Computed values

Crystal  Symmetry  Case  expt.  Functional  Remark  Result
SnBr₂I₂  C2/c, no. 15  -  -  SevenNet-0+D3(BJ) (machine-learned potential)  without LO-TO splitting  maximum zone-center phonon frequency (no LO-TO splitting) 243 cm-1
Hf₄RhZn  P4/mmm, no. 123  +1% biaxial strain in the (001) plane  -  HSE06  -  theoretical bandgap 0.00 eV
Li2BeZnSb2  P-4m2  -  -  PBEsol  doubtful  mean clamped-ion dielectric constant 12.72; average lattice thermal conductivity at 300 K 4.688 W/m-K; κ_lat ⊥ c at 300 K 4.918 W/m-K; c-axis component of the lattice thermal conductivity tensor at 300 K 4.227 W/m-K; average lattice thermal conductivity of the isotopically pure crystal at 300 K 4.747 W/m-K; isotropically averaged refractive index n(λ → ∞) 3.566
YScPdPt  Amm2, no. 38  on the lattice of YScPdCu  -  r²SCAN+SOC  -  DOS near E_F (about ±0.2 eV) 0.653 states/eV per atom; ⟨v_F⟩ 4.104 10⁵ m/s
Ca₂BiIO₆  R3, no. 146  -  -  SevenNet-0 (machine-learned potential)  -  bulk modulus K 59 GPa
Nb3Cu  Cmmm  on the lattice of Nb3Pd  -  r²SCAN  -  theoretical bandgap 0.00 eV
Hf₂Mn₃Fe  R3̄m, no. 166  +1% uniaxial strain along [0001]  -  r²SCAN  doubtful; without LO-TO splitting  maximum zone-center phonon frequency (no LO-TO splitting) 327 cm-1
La2Ru2GeSi  P4mm  -  -  r²SCAN  -  ρ_0λ along c 12.75 10⁻¹⁶ Ω m²
HfNb₂O₇  Pa3̄, no. 205  -  -  PBEsol  -  electron effective mass m* 0.75 m0
Ti₂Pt₂GeSi  P4̄m2, no. 115  -  -  SevenNet-l3i5 (machine-learned potential)  -  volume 17.5 Å³ per atom
Rh₂CuTi₃  Cmmm, no. 65  -  -  r²SCAN  -  volume 14.6 Å³ per atom
BaInO₆I  P312, no. 149  -  -  LDA  doubtful: it includes the strain energy of another functional's geometry  E_form -1.80 eV per atom
AlN  -  +1% uniaxial strain along [0001]  unstrained AlN (wurtzite, P63mc): band gap 6.2 eV (298 K)  DD-r²SCANH  -  theoretical minimum direct band gap 6.666 eV
Sn₄PbS₂Se₃  Imm2, no. 44  -  -  PET-OMat-S (machine-learned potential)  -  volume 27.3 Å³ per atom
Sr₂Ru₄Si₂AsP  Amm2, no. 38  -2% uniaxial strain along [010]  -  r²SCAN+D3(BJ)  -  volume 17.8 Å³ per atom
HgSiF6  R-3  on the lattice of HgGeF6  -  r²SCAN  -  theoretical minimum direct band gap 3.965 eV
MgTiNiCu  F4̄3m, no. 216  -  -  PBEsol  -  lowest optical phonon frequency at Γ (imaginary shown as negative) 115.3 cm-1; e-ph coupling constant 0.432; electronic mean free path at T = 300 K 3.580 nm
HfZr₂S₂Se₄  P3m1, no. 156  at 3 GPa  -  rVV10  -  lowest optical phonon frequency at Γ (imaginary shown as negative) 28.89 cm-1
Zn7Se2S4Te  Cm  -  -  r²SCAN+D3(BJ)-ATM  -  volume 21.3 Å³ per atom
SrCu₅  F4̄3m, no. 216  -  -  PET-OMAD-S (machine-learned potential)  -  E_form 0.08 eV per atom
OsSi2  Fm-3m  on the lattice of FeSi2  unstrained OsSi2 (β-FeSi2 type, orthorhombic, Cmce): band gap 1.4 eV (300 K, indirect)  HSE06  -  theoretical bandgap 0.00 eV
ScCuOTe  P4/nmm  -  -  PET-OMAD-S (machine-learned potential)  -  volume 16.5 Å³ per atom
ZrSn₂S₃Se₃  P3m1, no. 156  +1% biaxial strain in the (0001) plane, other dimensions held  -  r²SCAN+D3(BJ)-ATM  -  theoretical minimum direct band gap 1.263 eV
Na₂AgBr₃  Immm, no. 71  -  -  SevenNet-l3i5+D3(BJ) (machine-learned potential)  -  Hill shear modulus 10.70 GPa; modulus of elasticity (Hill average) 28.59 GPa; ν_VRH 0.337; polycrystalline longitudinal elastic wave velocity v_l 3.154 km/s; v_t (polycrystal) 1.565 km/s; Debye temperature from elastic wave velocities 179.0 K